Computed values

Within PET-MAD-S 1.6 (machine-learned potential), InScN2 (P3m1) (remark: without LO-TO splitting) is found to have a top zone-centre optical mode of 556 cm⁻¹.
Within r²SCAN, Cu2AlGaO4 (Imm2) (+0.5% biaxial strain in the (001) plane) is found to have an E(ε) − E(0) of 0.644 meV per atom and a mean biaxial stress (tension positive) of 2.232 GPa.
Cd3BN3 (P4/mmm) (in the unit cell of Mn3BN3) was studied in HSE03, where its calculated energy gap equals 0.0 eV.
ordered Mg0.5Cd0.5S (R-3m) ((0001) biaxial strain, ε = -0.75%) was studied in PBE0@PBE, where its calculated minimum direct energy gap equals 3.255 eV.
Within GGA-PBEsol, TiBiFe2O6 (R3) is found to have a formation energy per atom of -1.7 eV per atom.
NbV2MoO6 (R3) was studied in GGA-PBEsol (remark: doubtful), where its formation energy per atom equals -2.2 eV per atom.
Within r²SCAN, IrCu5 (C2/m) (remark: doubtful: it includes the strain energy of another functional's geometry) is found to have a formation energy per atom of 0.1 eV per atom.
Within GGA-PBEsol, ScNbO2 (R-3m) is found to have a mean atomic volume of 11 A^3/atom.
RuRhCo2 (P3m1) ((0001) biaxial strain, ε = +0.75%) was studied in GGA-PBE, where its electronic DOS in a window of about ±0.2 eV centered on the Fermi energy equals 1.052 states/eV per atom, its Fermi velocity averaged over the Fermi surface equals 3.616 10⁵ m/s, its spin polarisation in the vicinity of the Fermi level equals -11.06 % and its highest spin magnetic moment among all atomic sites equals 1.774 μB.
Within LDA, Ag5Cu2Al5 (P3m1) (remark: doubtful) is found to have an electronic DOS in a window of about ±0.4 eV centered on the Fermi energy of 0.350 states/eV per atom.
Within r²SCAN, LiAg3O2 (Pn-3m) (in the unit cell of Na3LiO2) is found to have an electronic DOS in a window of about ±0.4 eV centered on the Fermi energy of 0.464 states/eV per atom.
RbAgGeF6 (P3m1) (in the unit cell of RbKGeF6) was studied in GGA-PBE, where its calculated energy gap equals 3.0 eV.
Within LDA, ordered W0.2Mo0.8 (I4/m) ((100) biaxial strain, ε = +0.5%) is found to have a mean atomic volume of 15 A^3/atom.
ordered Ba0.5Sr0.5ZrO3 (Cmmm) was studied in GGA-PBE, where its formation energy per atom equals -3.3 eV per atom.
Within r²SCAN, ordered NaTa0.5Nb0.5O3 (Fm-3m) (+2% [110] uniaxial strain) is found to have a density of 5.566 g/cc, an average nearest-neighbor distance ⟨dNN⟩ of 2.134 Å, a shortest center-to-vertex distance in the Nb coordination polyhedron of 1.969 Å, a d_max from Nb to its first coordination shell of 1.984 Å and an average transverse strain of -0.580 %.
Within r²SCAN, orthorhombic FeTe2 is found to have a lowest zone-center optical phonon frequency (negative if imaginary) of 116.4 cm⁻¹.